{"formula": "CuBS2", "sg": "I-42d", "case": "temperature: 300, bands: hse06, doping: 19", "xc": "Boltzmann transport at a constant relaxation time (r2SCAN's bands fitted to HSE06's, with spin-orbit coupling)", "Seebeck coefficient at 300 K and a hole concentration of 10¹⁹ cm⁻³ in the constant relaxation time approximation [μV K⁻¹]": 318, "m*_cond (10¹⁹ holes/cm³, 300 K) [m_e]": 0.91, "N_v*K* (p-type, 10¹⁹ cm⁻³, 300 K)": 1.5, "p-type PF_max (300 K, τ = 10 fs) [μW/(cm K²)]": 31.4, "(S²σ)_max for hole doping along the highest-PF axis (CRTA, τ = 10 fs, T = 300 K) [μW/(cm K²)]": 35.9, "ratio of the maximum p-type power factor along the best axis to the worst-axis power factor at the same carrier concentration and 300 K": 1.6}
{"formula": "Ba3CeSe7", "sg": "Imm2", "case": "temperature: 300, bands: hse06, doping: 19", "xc": "Boltzmann transport at a constant relaxation time (r2SCAN's bands fitted to HSE06's, with spin-orbit coupling)", "Seebeck coefficient at 300 K and a hole concentration of 10¹⁹ cm⁻³ in the constant relaxation time approximation [μV K⁻¹]": 451, "m*_cond (10¹⁹ holes/cm³, 300 K) [m_e]": 2.28, "N_v*K* (p-type, 10¹⁹ cm⁻³, 300 K)": 1.8, "p-type PF_max (300 K, τ = 10 fs) [μW/(cm K²)]": 9.9, "(S²σ)_max for hole doping along the highest-PF axis (CRTA, τ = 10 fs, T = 300 K) [μW/(cm K²)]": 15.9, "ratio of the maximum p-type power factor along the best axis to the worst-axis power factor at the same carrier concentration and 300 K": 5.3}